DFT results

According to LDA, monoclinic LiYI₂Br₂ [P2/m] (remark: doubtful: it includes the strain energy of another functional's geometry) has an energy of mixing from LiYI4 and LiYBr4 in the P2/m structure of 1.922 meV/atom.